Computed values

DFT-r2SCAN gives SnGeO$_{3}$ (C2/c) (at 300 K) a lattice thermal conductivity along the a axis of 3.2 W/(m·K), a lattice thermal conductivity along the b axis of 2.1 W/(m·K) and a LTC along the c-axis of 3.2 W/(m·K). DFT-r2SCAN predicts that rhombohedral ErOF (at 600 K) has a lattice contribution to the thermal conductivity of 3.3 W/(m·K), an isotopically pure κ$_{ph}$ of 3.3 W/(m·K), a lattice thermal conductivity at a grain size of 100 nm of 2.8 W/(m·K), a thermal diffusivity of the lattice of 1.1 mm²/s, a C$_{V}$ per unit volume of 3.13 MJ/(m³ K) and a heat-capacity-weighted relative anharmonic linewidth (% of phonon frequency) of 6.5.